crystal & space group & theory & remark & result \\
\hline
In(SeO4)F & C2/m & r²SCAN & - & theoretical logarithmic volume derivative of the minimum direct bandgap -2.79 eV; bulk modulus 35.9 GPa \\
monoclinic Rb$_{3}$La$_{2}$PmSe$_{6}$ & C2/m, monoclinic & r2SCAN+rVV10 & 4f levels left out & energy above the convex hull 1 meV atom⁻¹; ρ$_{calc}$ 4.83 g/cm3 \\